DFT results

Within DFT-HSE06, Zr on Mo's site beside an adatom of H in free-standing monolayer 2H-MoSe2 (remark: the same atoms are lower as another defect; not checked against measurements) is found to have a binding energy (positive if they attract) (between neutral defects) of 1.41 eV.
Sn on W's site beside an adatom of H in free-standing monolayer 2H-WS2 was studied in DFT-HSE06 (remark: the same atoms are lower as another defect; not checked against measurements), where its binding energy (positive if they attract) (between neutral defects) equals 1.78 eV.
Within rev-vdW-DF2, the Ni_Pt–V_Se complex in free-standing monolayer 1T-PtSe2 (remark: depends on the cell's size; not checked against measurements) is found to have a binding energy (positive if they attract) (between neutral defects) of 0.23 eV.